Pd on Zn's site in wurtzite ZnO [P63mc] (charge +1, spin 3/2, about C3v symmetry, nucleus: Zn with 4 O at 1.95 to 2.02 Å, 3.24 Å from the atom with the most spin, mean of 3 alike) was studied in DD-PBE0 on HSE06 geometries, where its quadrupole coupling eQVzz/h of ⁶⁷Zn equals 12.8 MHz and its net spin on the atom (in its Voronoi cell) equals 0.003 electrons.